First-principles data

- P2RuV (P2_1/m): DFT (r2SCAN) volumetric mass density 6.56 g/cc, ΔE vs. competing phases 65 meV per atom, cohesive energy of the solid 5.16 eV per atom, Fermi-level density of states 0.34 per eV per atom
- Bi10Ca2O17 (P1), Ga interstitial: the study of a defect (r2SCAN+rVV10, against HSE06's band edges) defect formation enthalpy at mid-gap E_F under the growth conditions most favourable to the defect 0.99 eV, interstitial E_f at E_F = E_g/2 (elemental chemical potential) -1.12 eV
- As16BiSn8Zn7 (P1): HSEsol calculated bandgap energy 0.00 eV
- C7Nb10 (C2/m): r2SCAN+rVV10 elongation of the Wulff shape 1.06, flatness of the equilibrium crystal shape 1.001, relative area of the most exposed facet family in the Wulff construction 50 %, average surface energy of the equilibrium crystal shape 2.54 J/m², formation energy of a 5-nanometer particle -0.348 eV per atom, equilibrium morphology sphericity 0.86
- Ba3PdAs2 (Pnma): r2SCAN+rVV10 magnetization M 0.00 μ_B/atom
- Ruddlesden-Popper dibarium stannate (I4/mmm): r2SCAN+rVV10 volumetric mass density 6.68 g/cc, ΔE vs. competing phases -29 meV per atom, cohesive energy of the solid 5.46 eV per atom; vs expt.: Ba2SnO4 (I4/mmm): density = 6.4 g/cm³ (nanostructure, experimental, nanocrystalline powder, hydrostatic in toluene)
- In2NSc2 (R-3m): r2SCAN+rVV10 shear modulus μ 39 GPa, E-modulus 104 GPa
- HfZrIr (Fmmm), (301) surface: DFT (r2SCAN) electron work function 3.92 eV
- In3Te2 (R-3m), (0001) surface plane: r2SCAN+rVV10 surface energy 0.39 J/m²
- Br3CTh2 (C2/m), (10-1) surface plane: r2SCAN+rVV10 surface energy 0.27 J/m²
- Ge2Mn2Th (I4/mmm), (116) surface plane: DFT (r2SCAN) surface energy 1.35 J/m²
- Hf36SnSi17C18 (P-6m2): DFT-PBEsol volume per atom 15.2 Å³ per atom
- GePSc2 (Cmcm): hybrid DFT (HSE06) calculated bandgap energy 0.00 eV
- Lu2Cu2O5 (Pna21): hybrid DFT (HSE06) (remark: the magnetic order is undecided) maximum local magnetic moment 0.72 μB, magnetic polarization J 0.00 T, E(lowest non-FM order) − E(FM) 0.0 meV per magnetic atom
- cubic dimagnesium germanide: DFT (r2SCAN) magnetization M 0.00 μ_B/atom
- ordered Mg0.75Hg0.25Te (I-42m), (110) surface plane, against: water: band alignment in G0W0 (on r2SCAN's bands) (remark: about 0.5 eV more on a face of like energy) G0W0 ionization potential 6.84 eV, G0W0 electron affinity 4.03 eV, O₂/H₂O redox energy at pH 7 relative to the G0W0 quasiparticle VBM 1.59 eV
- Pt3SnBi2 (Cmcm), (100) surface: RPA, on RPBE's structures E_ads^RPA(OH) 0.87 eV, O adsorption energy (RPA) 2.02 eV, adsorption energy difference (O minus OH) in the random phase approximation 1.15 eV
- Ag2S4SnSr (I222): DFT (r2SCAN) volumetric mass density 4.75 g/cc, ΔE vs. competing phases -7 meV per atom, cohesive energy of the solid 3.70 eV per atom
- K3SbSe4 (potassium tetraselenoantimonate) (R3c): hybrid DFT (HSE06) calculated bandgap energy 2.39 eV
- Mg2TiRh3 (Cmmm): a learned potential, quasi-harmonic to first order, on a structure that the potential relaxed and DFT didn't MLIP-predicted c-axis CTE at 300 K 10.8 ×10⁻⁶ K⁻¹
- O24P6V7 (P-1): r2SCAN+U bulk modulus 128 GPa
- As3Hf5Ni (P6_3/mcm): DFT (r2SCAN) formation energy from the elements -0.81 eV per atom
- Al2Nb3 (P4/mbm), (201) surface plane: DFT (r2SCAN) surface energy 2.46 J/m²
- ordered Hg0.25Cd0.75 (P6_3/mmc): DFT (r2SCAN) volume per atom 22.4 Å³ per atom